First-principles data

At the r2SCAN level, ScCo₂Ga₂ in I4/mmm shows an E_f of -0.28 eV/atom. According to optB88-vdW, C6H12N2Te4Sn in C2/c (remark: doubtful: it includes the strain energy of another functional's geometry) has an E_f of 0.03 eV/atom. At the PET-MAD-S 1.6 (machine-learned potential) level, K₃RhClF₅ in Cm shows an E_f of -2.46 eV/atom. At the r2SCAN+rVV10 level, Ti2PdNiSi4 in Pm shows an E_f of -0.53 eV/atom.